Simulation summary

## Pd(111) on top of corundum-type Al2O3(01−12)
r²SCAN+rVV10 with HSE06 band edges results
φBn: 4.61 eV

## rhombohedral Ti2O3(01-12) deposited on cubic HfO2(110)
r²SCAN+rVV10 with HSE06 band edges results
remark: this method failed a lab check: a barrier's change between two metals on one substrate
φBn: 1.20 eV
φBp: 4.23 eV

## cubic ZrMo2(111) deposited on cubic Mg2Sn(111)
r²SCAN+rVV10 with HSE06 band edges results
remark: this method failed a lab check: a barrier's change between two metals on one substrate
φBn: 0.12 eV
φBp: -0.07 eV

## cubic YPd3(100) deposited on orthorhombic SrH2(011)
r²SCAN+rVV10 with HSE06 band edges results
remark: this method failed a lab check: a barrier's change between two metals on one substrate
φBn: 1.22 eV
φBp: 2.99 eV

## Nb3Sn–O-terminated diamond(001) interface
r²SCAN with HSE06 band edges results
remark: this method failed its lab check
φBn: 3.27 eV
φBp: 2.03 eV

## Pb(001) on top of Ti-terminated PbTiO3(100)
r²SCAN+rVV10 with HSE06 band edges results
φBn: 1.00 eV

## TiPt8–AlSb(110) interface
r²SCAN with HSE06 band edges results
remark: this method failed its lab check
φBn: 1.06 eV
φBp: 0.51 eV

## monolayer phosphorene on Sc(0001)
r²SCAN+rVV10 with HSE06 band edges results
remark: the sheet didn't stay whole; this method failed a lab check: a barrier's change between two contacts, against spectra
φBn: 0.636 eV
φBp: 0.881 eV

## a-Ga0.9Hf0.1O1.55 deposited on InP
r²SCAN with hybrid band edges results
remark: a learned potential made the glass; this method failed its lab check
conduction band offset (CBO, Ga0.9Hf0.1O1.55 relative to InP): 0.848 eV
valence band offset (VBO, barrier for holes): 2.694 eV

## Nb(110) on top of tetragonal zirconia-type HfO2(101)
r²SCAN+rVV10 with HSE06 band edges results
φBn: 1.88 eV

## Be(0001) on top of MgF2(100)
r²SCAN+rVV10 with HSE06 band edges results
φBn: 3.48 eV

## MgGa2 on 4H-SiC(0001)
r²SCAN with HSE06 band edges results
remark: this method failed its lab check
φBn: 1.44 eV
φBp: 1.69 eV